Simulation summary

| Formula | Space group | Method | Remark | ωTO(Γ) [cm-1] |
|---|---|---|---|---|
| zincochromite (Cr2O4Zn) | - | PBE | the highest polar mode's | 573 |
| scheelite SrWO4 | I41/a | HSE06+D3 | the highest polar mode's | 825 |